HSE06 run on diamond-cubic germanium in Fd-3m, interstitial Be (Be_i) diffusion, path: the lowest for long-range travel, charge +2 (remark: the same calculation in r2SCAN missed its lab check) finished: isotropic principal value of the saddle's elastic dipole less the ground state's orientation average (positive if it expands the crystal) = -1.4 eV
r2SCAN+rVV10 run on polar orthorhombic (Pca21) Hf0.5Zr0.5O2 with Fe on 12.5% of the cation sites and compensating vacancies on 3.12% of the O sites, stress-free, one quasi-random Hf14Zr14Fe4O62 cell finished: effective coordination number of O = 3.3, mean bond length of O = 2.111 Å
detailed balance with unit sticking on RPBE//rev-vdW-DF2 run on AlH2Cl on Mo(110) (remark: the same calculation in rev-vdW-DF2 missed its lab check on binding energies; some starts fell apart, so it may be short-lived) finished: log10 of the desorption rate constant in s⁻¹ (200 °C) = -10.2, log10 of the desorption rate constant in s⁻¹ (300 °C) = -5.6, log10 of the desorption rate constant in s⁻¹ (400 °C) = -2.3
r2SCAN+rVV10 on rescaled PBEsol geometries run on rhodium in Fm-3m, (5 -1 1) surface, off-cut from (100), not reconstructed (remark: not checked against measurements) finished: work function = 4.98 eV
B2GP-PLYP-D3(BJ)//ωB97X-D3(BJ) run on dipolar dissociation (DD) channel e⁻ + TeO2Cl → O⁻ + [TeOCl]⁺ + e⁻ (gas phase) (remark: not checked against measurements) finished: thermochemical threshold energy at 0 K = 9.83 eV
r²SCAN run on amorphous In-Ga-Zn oxide (In:Ga:Zn = 1:3:6), O atom (bonded to 4 Zn; 3.83 Å from the defect) at an O vacancy (charge +2; the missing O was bonded to 1 Ga and 2 Zn; nearest metals Zn at 1.9 Å, Ga at 2.4 Å, Zn at 2.5 Å, Ga at 2.8 Å and Zn at 3.6 Å) (remark: not checked against measurements; a learned potential made the glass; without the cell's charged background, about 0.2 eV higher per unit of positive charge; with the core hole its sign may differ) finished: initial-state O 1s binding-energy shift (relative to its element's mean in the defect-free film) = 0.34 eV, initial-state O 1s binding-energy shift (relative to the same atom without the defect) = -0.17 eV
RPBE//rev-vdW-DF2 run on HCOO* on Ru(0001) with C5H5 preadsorbed at 1.9 nm⁻², A = 1.59 nm² (remark: the same calculation in rev-vdW-DF2 missed its lab check on clean surfaces; the clean surface's cell may differ in width) finished: change in adsorption energy from the clean surface (positive if weaker) = -0.04 eV
PBEsol + transition-state theory with r2SCAN vibrations run on AuAl in P21/m, Al on Au's site paired with one Au vacancy, cell with β = 92° (remark: the same calculation in r2SCAN missed its lab check on diffusion in compounds; a lower path may exist; the path runs obliquely to this direction) finished: log10 of the defect's own diffusion coefficient in cm²/s at 300 °C (across (100)) = -13.7
r2SCAN+rVV10 run on Ta(NMe2)5 adsorbed on bare amorphous InGaZnO4, coverage 0.86 per nm², reacted: split into TaC8H24N4 (on Ga and O) and C2H6N (on Ga), 1 Ta-N bond opened (remark: not checked against measurements; one small patch, and a learned potential made the glass; other products may be lower) finished: reactive adsorption energy from the gas (negative if exothermic) = -3.74 eV
binary-encounter-Bethe (BEB) theory on Hartree-Fock orbitals with an ωB97M-V threshold run on gaseous Al(NH3), name: amminealuminium (remark: not checked against measurements; a structure keeps a stray imaginary mode) finished: peak total electron-impact ionization cross section = 9.45 Å², electron energy at the peak of the ionization cross section = 40 eV
r²SCAN run on Cd in hcp Ti at the symmetric tilt grain boundary with boundary plane (10-12) and rotation axis [1-210], substitutional at a Ti site 3.2 Å from the GB plane, one solute per 0.81 nm² (remark: this method missed its lab check; the host has moments that may be an artifact) finished: segregation energy from a substitutional site in bulk Ti (negative if bound) = -0.13 eV
LDA run on 8-formula-unit SrZrO3 perovskite supercell with 2 Ba substituted for Sr, single SQS realization, relaxed to zero stress then held at constant strain, P21/m symmetry, a ≤ b ≤ c in the pseudocubic frame, monodomain state at 0 K (remark: the same calculation in r2SCAN+rVV10 missed its lab check) finished: mean static permittivity = 36.6, static permittivity along a = 38.3, static permittivity along b = 38.8, static permittivity along c = 32.8
r²SCAN run on a-InGaO (In:Ga = 1:1), In atom (bonded to 5 O at 2.09 to 2.31 Å), pristine, quenched model 2 (remark: such values missed their lab check, which had only other elements; a learned potential made the glass) finished: quadrupole coupling C_Q of ¹¹⁵In = -223 MHz, field-gradient asymmetry η = 0.14
r²SCAN run on a-InZnO (In:Zn = 1:5), Zn atom (bonded to 4 O; 3.73 Å from the defect) at an O vacancy holding one H (charge -1; as H on metal; the missing O was bonded to 4 Zn; nearest metals Zn at 1.8 Å, Zn at 1.9 Å, Zn at 2.1 Å, Zn at 2.7 Å and Zn at 3.1 Å) (remark: not checked against measurements; a learned potential made the glass; it may ionize in a larger cell; metals trap two of the electrons, and in HSE06 such forms are almost never as stable as charge +1; without the cell's charged background, about 0.2 eV higher per unit of positive charge; with the core hole its sign may differ) finished: initial-state Zn 1s binding-energy shift (relative to its element's mean in the defect-free film) = 0.39 eV, initial-state Zn 1s binding-energy shift (relative to the same atom without the defect) = 0.10 eV
rev-vdW-DF2 run on the reaction TaH3Cp2* + H* → TaH3(Cp)* + CpH* on Si-terminated TaSi2(10-12) (remark: this method puts whole depositions too far uphill; the surface itself rearranges) finished: reaction energy (each species adsorbed separately) = -1.23 eV
r2SCAN with spin–orbit coupling run on costibite (cobalt antimony sulfide), relaxed using the r2SCAN functional, a the shortest axis and c the longest (remark: its Fermi surface is small, so slight doping could change this greatly; it has a gap, or nearly one, in some functional, so may be no metal) finished: ballistic conductance per area (across the (111) plane) = 0.0148 ×10¹⁵ S/m²
LDA run on TiO2 anatase, (112) film, -3% epitaxial strain, C2/c phase, ideal anatase axes, a ≤ b (remark: not checked against measurements) finished: lattice constant a = 3.727 Å, lattice constant b = 3.727 Å, lattice constant c = 9.330 Å, volume per formula unit = 32.30 Å³, largest deviation of a cell angle from 90° = 2.9 degrees
HSE06-D3(BJ)//r2SCAN+rVV10 run on amorphous HfF4 model, reaction HfI3* + F* → Hf vacancy + HfFI3(g) at a top Hf atom (originally bonded to 6 F), cell area 1.39 nm² (remark: not checked against measurements; a state may be metastable; one site of one small amorphous model) finished: desorption energy of the etch product = 2.56 eV
r2SCAN+rVV10 run on NaTaO3 in its perovskite form, (001) film, 0% biaxial epitaxial strain, Pnma, apc ≤ bpc (remark: this method missed its lab check; r2SCAN+rVV10 missed a lab check of how strain shifts anatase's soft mode; the soft mode is very sensitive to the pseudopotentials) finished: soft-mode frequency along a = 116 cm-1, soft-mode frequency along b = 91 cm-1, soft-mode frequency along c = 91 cm-1, soft-mode share of the ionic permittivity along a = 0.91, soft-mode share of the ionic permittivity along b = 0.33, soft-mode share of the ionic permittivity along c = 0.57
r2SCAN+rVV10 run on amorphous hydrogenated silicon carbide (a-SiC:H) containing 42 at.% hydrogen (Si40C44H60 model), reaction Si-Si + H2 → Si-H + H-Si of one molecule with one Si-Si bond, avg. over 3 typical bond sites (remark: this method missed its lab check on reaction energies; the glass is a bond-switching model) finished: reaction energy (from the free gas and the empty glass, negative if favourable) = 0.68 eV
r²SCAN run on boron nitride in F-43m, Cl_i (remark: this charge state isn't settled) finished: Bader charge of the Cl atom (defect charge +2) = -0.08 e
HSE06 on r2SCAN geometries run on amorphous In-Ga-Zn oxide (In:Ga:Zn = 5:1:3), O atom (bonded to 1 Ga and 2 Zn; 2.44 Å from the defect) at interstitial H (charge -1; as H on metal; nearest metals Zn at 1.7 Å, Zn at 1.8 Å, Zn at 1.9 Å, In at 3.3 Å and In at 3.3 Å) (remark: such values missed their lab check; a learned potential made the glass; usually not the lowest form at this charge) finished: quadrupole coupling C_Q of ¹⁷O = 3.66 MHz
ωB97M(2)//PBE0-D3(BJ) run on gas-phase reaction Al(C2H5)2I → Al(C2H5)2 + I (remark: not checked against measurements) finished: reaction enthalpy at 298 K = 369.1 kJ/mol
DD-PBE0 on HSE06 geometries run on silicon-I, Fe_i–Zn_Si complex, charge state 0, S = 2, approximately Cs symmetry finished: net spin on all the Fe atoms = 2.81 electrons, net spin on all the Si atoms = 1.08 electrons, net spin on all the Zn atoms = 0.10 electrons
r²SCAN run on amorphous InGaZnO_x (In/Ga/Zn molar ratio 2/1/1), 18 Ga atoms, pristine, quenched model 6 (remark: not checked against measurements; a learned potential made the glass) finished: mean initial-state Ga 1s binding-energy shift (of the 13 bonded to 4 O, relative to the mean of all) = 0.01 eV, mean initial-state Ga 1s binding-energy shift (of the 5 bonded to 5 O, relative to the mean of all) = -0.02 eV
optB88-vdW//rev-vdW-DF2 run on the reaction Al(CH3)3I* → Al(CH3)2I* + CH3* on Al/Sc-terminated Al3Sc(111) (remark: this method puts whole depositions too far uphill; an adsorbate has partly split) finished: reaction energy (each species adsorbed separately) = -0.33 eV
B2GP-PLYP-D3(BJ)//ωB97X-D3(BJ) run on capture of a free electron by vapor-phase HfCl4(OH2) with dissociation to HfCl4⁻ + H2O (remark: not checked against measurements) finished: thermochemical threshold energy at 0 K = -0.43 eV
r2SCAN-D4//ωB97X-D3(BJ) run on gas-phase dissociative electron attachment e⁻ + Nb(NtBu)Br → Nb(NtBu)⁻ + Br (remark: not checked against measurements) finished: thermochemical threshold energy at 0 K = 3.43 eV
r²SCAN run on amorphous InGaZnO_x (In/Ga/Zn molar ratio 1/3/2), In atom (with a share of the trapped electrons; neighbours O at 2.05, 2.23, 2.37 and 2.63 Å; nearest metal In at 2.90 Å; 1.44 Å from the defect) at an O vacancy holding one H (charge -1; as H on metal; the missing O was bonded to 2 In and 1 Ga; nearest metals In at 1.4 Å, In at 1.8 Å, Ga at 2.3 Å, Zn at 3.4 Å and Zn at 3.4 Å) (remark: a learned potential made the glass; metals trap two of the electrons, and in HSE06 such forms are almost never as stable as charge +1) finished: gain of s electrons in the atom's sphere (relative to the same atom without the defect) = 0.19
r²SCAN run on H segregated to the coincidence interface between Rh(111) and Ti(0001), 1 solute per 1.00 nm², 16:13 surface unit cell match, twist angle 13.9°, Ti strain 1.6% and 1.6% (remark: not checked against measurements; an idealized interface, with no sites tried inside the Ti) finished: segregation energy from an interstitial site in bulk Rh (negative if bound) (most stable site) = -1.03 eV
ωB97M-V/SMD//B3LYP-D4 run on first transition state in the aqueous cleavage of the Si-N bond of Si(OH)2-NH in the ring Si(OH)2NH(SiH2NH) (a cluster model of silicon nitride) by water, 3 further explicit waters, in pure water, associative path; at this point: Si-O forms finished: Si-N Wiberg bond order (bond to the leaving group) = 0.43, intrinsic atomic orbital charge on the central Si = 1.78 e, intrinsic atomic orbital charge on the leaving N = -0.96 e, Si-O Wiberg bond order (forming bond) = 0.19
HSE06 (relaxed in HSE06) run on H_i in a-In-Ga-Zn-O (In:Ga:Zn = 4:2:3) (remark: a learned potential made the glass; not checked against measurements; in r2SCAN it would probably ionise first at some sites) finished: standard deviation over sites of the lowest single-hop barrier (charge -1, H moves among the metals) = 0.44 eV